DFT results

1. O5VW (Pmm2, orthorhombic), +4.5% biaxial strain in the (001) plane: DFT-PBE mean atomic volume 14 Å^3/atom